{"formula": "TaC", "sg": "Fm-3m", "case": "Rh migration by the vacancy mechanism, on Ta's site, paired with a vacancy of Ta, rich limits set by the pure elements or spontaneous vacancies, ignoring other compounds", "xc": "optB86b-vdW on r²SCAN geometries", "remark": "the same calculation in r2SCAN missed its lab check; diffusion in real samples may be far faster", "activation energy of diffusion with equilibrium vacancies (Ta-rich) [eV]": 7.46, "activation energy of diffusion with equilibrium vacancies (C-rich) [eV]": 6.86}
{"formula": "NTi2", "sg": "P42/mnm", "case": "Nb diffusing by the vacancy mechanism, on Ti's site, paired with a vacancy of Ti, rich limits set by the pure elements or spontaneous vacancies, ignoring other compounds", "xc": "RPBE on r²SCAN geometries", "remark": "the same calculation in r2SCAN missed its lab check; diffusion in real samples may be far faster", "activation energy of diffusion with equilibrium vacancies (Ti-rich) [eV]": 6.03, "activation energy of diffusion with equilibrium vacancies (N-rich) [eV]": 4.26}